PBEsol on r²SCAN geometries run on amorphous SiO2 capacitor with TaN(001) electrodes and 4.0 excess O atoms per nm², model's 10 Ta atoms bonded to six N and one Ta in the electrode in a stack (remark: atoms' shifts narrowly missed their lab check; one small model of the interface) finished: average Ta 4f core-level shift in the initial-state approximation, relative to the mean binding energy inside the electrode = -0.25 eV, min. initial-state Ta 4f BE shift vs. the mean BE inside the electrode = -0.35 eV, maximum Ta 4f initial-state CLS with respect to the average line position in the electrode interior = -0.16 eV
PBEsol on r²SCAN geometries run on amorphous HfO2 capacitor with TaN(001) electrodes and 4.8 excess O atoms per nm², model's 17 Ta atoms bonded to five N and one O in the electrode in a stack (remark: atoms' shifts narrowly missed their lab check; one small model of the interface; the stack has a lower, rebuilt form) finished: average Ta 4f core-level shift in the initial-state approximation, relative to the mean binding energy inside the electrode = 0.12 eV, min. initial-state Ta 4f BE shift vs. the mean BE inside the electrode = -0.12 eV, maximum Ta 4f initial-state CLS with respect to the average line position in the electrode interior = 0.47 eV
PBEsol on r²SCAN geometries run on amorphous Ta2O5 capacitor with TiN(001) electrodes and 5.2 excess O atoms per nm², model's 17 Ta atoms bonded to six O in the amorphous Ta2O5 in a stack (remark: atoms' shifts narrowly missed their lab check; one small model of the interface; the shift's zero is unsure by a few tenths of an eV) finished: mean Ta 4f initial-state CLS with respect to the average line position 3–5.5 Å from the metal in a-Ta2O5 = 0.00 eV, minimum initial-state Ta 4f core-level shift relative to the mean line in amorphous Ta2O5 3 to 5.5 Å from the metal = -0.38 eV, highest Ta 4f binding energy shift without final-state screening, with zero at the mean line in amorphous Ta2O5 at a distance of 3 to 5.5 Å from the metal = 0.84 eV